Simulation summary

Al2PAs (space group P1), Sb substituting for As (site 4 of 4), 1 in 8 by HSE06 (remark: doubtful: it includes the strain energy of another functional's geometry) -> energy of substitution 1.17 eV
Ca4Sn2N (space group I41/amd), O substituting for N, 1 in 4 by LDA -> energy of substitution -3.26 eV